B3LYP predicts that orthorhombic gadolinium orthoferrite has a highest Γ-point phonon frequency including LO-TO splitting of 632 cm^-1.